DFT results

With rev-vdW-DF2, we obtain for the dissociation of adsorbed Hf(NH)F3 into adsorbed Hf(NH)F2 and F on the Hf/N-terminated HfN(100) surface a breaking Hf-F bond distance at the TS of 3.58 Å, a modulus of the imaginary harmonic frequency of the transition structure on a rigid slab of 79 cm^-1, a q_Bader(ads) at the TS of -1.36 e and a ZPE correction to Ea,fwd of -0.02 eV.